Relaxed structures from a DFT study of the asymmetric 43.2° grain boundary (5 -8 4)/(-10 -2 1) (Σ35) in L12 Al3Li

They can include metastable forms and reference structures, such as a clean host or a free molecule. Learned potentials proposed many of the starting structures, and made any amorphous part.

A form of the boundary (240 Al and 80 Li atoms), relaxed in r2SCAN:
320
Lattice="8.9464 0 -0.0009 0 18.3346 0.002 -3.8544 -1.429 32.1132" pbc="T T T"
Al 0 0 0
Li 4.473 9.167 0
Al 1.781 2.188 0.195
Al 6.255 11.328 0.198
Al 3.574 4.382 0.385
Li 8.053 13.52 0.389
Al 5.358 6.566 0.596
Al 0.899 15.709 0.566
Al 7.154 8.739 0.787
Li 2.686 17.906 0.776
Al 4.481 1.754 0.944
Al 0.006 10.906 0.963
Li 6.252 3.943 1.181
Al 1.795 13.093 1.155
Al 8.045 6.12 1.36
Al 3.582 15.263 1.352
Li 0.892 8.302 1.583
Al 5.379 17.465 1.568
Al 2.693 10.468 1.745
Al 7.153 1.311 1.752
Al -0.026 3.492 1.96
Li 4.464 12.634 1.951
Al 1.786 5.68 2.146
Al 6.273 14.829 2.125
Li 8.051 17.021 2.33
Al 3.586 7.872 2.377
Al 0.894 0.886 2.534
Al 5.373 10.04 2.608
Li 2.675 3.066 2.68
Al 7.154 12.19 2.736
Al 4.48 5.252 2.945
Al 0.001 14.393 2.901
Li 6.238 7.444 3.132
Al 1.794 16.614 3.077
Al 3.579 0.468 3.269
Al 8.065 9.61 3.337
Al 5.38 2.628 3.49
Li 0.929 11.789 3.473
Al 7.132 4.845 3.736
Al 2.714 13.96 3.71
Al -0.011 6.972 3.916
Li 4.496 16.148 3.86
Al 6.25 -0.001 4.111
Al 1.8 9.166 4.118
Li 8.004 2.167 4.326
Al 3.559 11.307 4.337
Al 5.38 13.505 4.436
Al 0.787 4.341 4.5
Li 2.681 6.53 4.657
Al 7.178 15.726 4.671
Al -0.032 17.905 4.842
Al 1.751 1.79 5.045
Al 4.424 8.734 5.097
Al 3.487 3.913 5.155
Al 8.059 13.078 5.214
Li 0.932 15.337 5.286
Li 6.237 10.901 5.39
Al 5.332 6.178 5.501
Al 7.227 8.308 5.585
Al 2.716 17.556 5.552
Li 4.446 1.41 5.785
Al 0.08 10.518 5.8
Al 6.23 3.568 5.99
Al 1.713 12.695 6.071
Al 3.6 14.944 6.2
Al 1.006 7.827 6.357
Al 5.369 17.068 6.403
Al 4.253 12.393 6.682
Li 7.775 5.897 6.843
Al -0.124 3.027 6.914
Al 1.629 5.178 6.913
Li 6.237 14.391 6.888
Al 0.863 0.515 7.298
Al 7.994 16.734 7.256
Li 6.836 0.993 7.471
Al 3.44 7.322 7.477
Al -0.017 14.242 7.48
Al 4.286 4.625 7.569
Li 2.478 10.161 7.658
Al 1.801 16.321 7.697
Al 5.925 8.407 7.859
Al 3.748 0.146 8.076
Al -0.382 9.256 8.087
Al 2.428 2.669 8.168
Li 7.85 11.922 8.412
Al 5.201 11.003 8.612
Al 6.415 3.595 8.739
Al 1.702 12.764 8.904
Li 4.362 13.843 9.034
Al -0.024 4.632 9.105
Al 2.534 5.483 9.416
Al 7.122 14.578 9.432
Al 5.274 6.282 9.458
Li 5.998 17.125 9.467
Al -1.064 7.129 9.628
Al 1.624 8.045 9.644
Li 0.778 15.291 9.82
Al 3.32 16.35 9.809
Li -0.143 17.889 9.822
Al 4.218 8.885 9.973
Al 5.278 1.443 10.209
Al 6.986 9.767 10.24
Li 2.445 0.686 10.275
Al 0.749 10.618 10.307
Li -0.945 2.291 10.481
Al 3.437 11.492 10.605
Al 1.646 3.245 10.804
Li 4.363 4.034 10.843
Al 6.121 12.376 10.796
Al -0.149 13.156 11.039
Al 7.029 4.963 11.162
Al 2.586 14.06 11.244
Li 0.744 5.914 11.419
Al 5.213 15.046 11.379
Al 3.45 6.761 11.591
Al -1.054 15.892 11.657
Li 6.117 7.607 11.787
Al -0.142 8.48 11.935
Al 1.625 16.779 11.87
Al 4.34 17.653 11.949
Al 7.006 0.151 12.048
Li 2.512 9.327 12.146
Al 0.719 1.027 12.339
Al 5.204 10.205 12.368
Al 3.486 1.92 12.483
Li -1.041 11.063 12.577
Al 6.137 2.763 12.654
Al 1.659 11.913 12.766
Al -0.138 3.661 12.906
Li 4.357 12.828 12.96
Al 2.552 4.533 13.085
Al 7.025 13.701 13.154
Al 5.22 5.393 13.283
Li 0.753 14.554 13.356
Al -1.048 6.274 13.513
Al 3.437 15.455 13.547
Al 1.643 7.162 13.716
Li 6.113 16.323 13.724
Al 4.333 8.032 13.924
Al -0.154 17.197 13.944
Li 2.551 -0.252 14.11
Al 7.021 8.899 14.108
Al 5.254 0.605 14.253
Al 0.754 9.767 14.319
Li -1.035 1.463 14.461
Al 3.442 10.641 14.522
Al 1.645 2.346 14.643
Al 6.12 11.506 14.723
Li 4.33 3.205 14.826
Al -0.141 12.388 14.914
Al 7.005 4.081 15.042
Al 2.546 13.26 15.1
Li 0.753 4.956 15.246
Al 5.231 14.135 15.311
Al 3.445 5.836 15.45
Al -1.033 15.003 15.505
Li 6.125 6.705 15.65
Al 1.65 15.869 15.694
Al -0.143 7.584 15.848
Al 4.332 16.751 15.856
Al 7.018 -0.713 16.056
Li 2.544 8.455 16.056
Al 0.76 0.155 16.258
Al 5.235 9.322 16.266
Al 3.442 1.037 16.42
Li -1.033 10.201 16.465
Al 6.125 1.903 16.61
Al 1.647 11.069 16.665
Al -0.139 2.77 16.804
Li 4.339 11.95 16.868
Al 2.546 3.646 17.014
Al -1.913 12.825 17.072
Al 5.233 4.517 17.2
Li 0.762 13.7 17.289
Al -1.028 5.4 17.391
Al 3.447 14.56 17.471
Al 1.65 6.265 17.593
Li 6.127 15.442 17.653
Al 4.338 7.138 17.796
Al -0.162 16.3 17.861
Al -1.929 8.007 18.006
Li 2.541 17.158 18.005
Al 5.246 -0.291 18.17
Al 0.759 8.873 18.19
Li -1.021 0.583 18.391
Al 3.449 9.744 18.398
Al 1.655 1.451 18.568
Al 6.14 10.631 18.601
Li 4.339 2.351 18.758
Al -0.128 11.512 18.831
Al -1.933 3.205 18.961
Al 2.54 12.372 19.029
Li 0.735 4.078 19.155
Al 5.23 13.244 19.208
Al 3.433 4.993 19.348
Li 6.133 5.843 19.537
Al -1.045 14.143 19.46
Al 1.606 14.986 19.632
Al -0.112 6.7 19.746
Al 4.373 15.878 19.775
Li 2.58 7.579 19.969
Al -1.914 16.754 20.066
Al 0.752 -0.748 20.165
Al 3.467 0.126 20.244
Al 5.234 8.425 20.179
Li -1.025 9.298 20.327
Al 6.146 1.014 20.458
Al 1.642 10.145 20.523
Al -0.121 1.86 20.735
Li 4.348 10.992 20.695
Al 2.506 2.845 20.871
Al -1.937 11.942 20.953
Al 5.241 3.749 21.075
Al -1.029 4.53 21.319
Li 0.729 12.872 21.271
Al 3.446 13.661 21.31
Al 1.655 5.414 21.51
Li 6.037 14.615 21.633
Al 4.343 6.287 21.807
Li 2.647 16.219 21.84
Al -1.894 7.138 21.875
Al -0.186 15.463 21.905
Al 0.874 8.02 22.141
Li 5.235 -0.984 22.292
Al 1.772 0.556 22.306
Li 4.314 1.615 22.294
Al 3.468 8.86 22.47
Al 6.156 9.777 22.486
Li -0.906 -0.219 22.647
Al -2.03 2.327 22.682
Al -0.182 10.623 22.656
Al 2.558 11.423 22.698
Al 5.116 12.273 23.01
Li 0.73 3.063 23.08
Al 3.39 4.142 23.21
Al -1.323 13.311 23.375
Al -0.109 5.903 23.502
Li -2.758 4.984 23.702
Al 2.664 14.237 23.946
Al 5.474 7.649 24.027
Al 1.344 16.759 24.038
Al -0.833 8.499 24.255
Al 3.291 0.585 24.417
Li 2.614 6.745 24.457
Al 0.806 12.28 24.545
Al 5.109 2.663 24.635
Al 1.652 9.583 24.637
Li -1.744 15.912 24.643
Al 4.229 16.391 24.816
Al -2.902 0.172 24.858
Li -1.145 2.515 25.226
Al 3.463 11.728 25.201
Al 5.216 13.878 25.2
Li -2.683 11.009 25.271
Al 0.839 4.513 25.432
Al -0.277 -0.163 25.711
Al 4.086 9.079 25.757
Al 1.492 1.962 25.915
Al 3.379 4.211 26.043
Al -1.138 13.337 26.124
Al 5.012 6.387 26.314
Li 0.646 15.495 26.329
Al -2.135 8.598 26.529
Al 2.376 -0.65 26.562
Al -0.24 10.727 26.613
Li -1.145 6.005 26.724
Li 4.16 1.568 26.828
Al -2.967 3.827 26.9
Al 0.668 8.171 27.017
Al 1.605 12.992 26.959
Al 3.341 15.116 27.07
Al 5.124 -1 27.272
Al -2.086 1.18 27.444
Li 2.411 10.376 27.457
Al 4.305 12.564 27.614
Al -0.288 3.4 27.679
Al 1.533 5.599 27.777
Li -2.912 14.738 27.789
Al 3.292 7.74 27.996
Al -1.158 16.907 28.004
Al 5.103 9.933 28.199
Li 0.596 0.757 28.255
Al 2.378 2.945 28.405
Al -2.04 12.061 28.379
Li 4.163 5.116 28.641
Al -0.288 14.278 28.625
Al -2.973 7.295 28.777
Al 1.513 16.437 28.845
Al 3.298 0.292 29.038
Li -1.146 9.461 28.983
Al 5.091 2.512 29.214
Al 0.612 11.653 29.169
Al -2.062 4.715 29.379
Li 2.417 13.84 29.434
Al -0.281 6.865 29.506
Al 4.198 16.02 29.58
Al 1.506 9.034 29.737
Li -2.959 -0.116 29.784
Al -1.181 2.077 29.989
Al 3.306 11.225 29.968
Li 0.628 4.271 30.164
Al 5.118 13.414 30.154
Al 2.399 6.437 30.369
Al -2.061 15.594 30.363
Al -0.287 -0.559 30.546
Li 4.2 8.604 30.531
Al 1.51 1.643 30.762
Al -2.953 10.786 30.754
Li -1.16 12.963 30.933
Al 3.297 3.812 30.96
Al 5.086 5.999 31.151
Al 0.611 15.151 31.171
Li 2.406 -1 31.339
Al -2.062 8.167 31.327
Al 4.193 1.197 31.548
Al -0.266 10.339 31.519
Li -2.961 3.386 31.726
Al 1.518 12.523 31.729
Al -1.163 5.578 31.916
Al 3.311 14.717 31.92
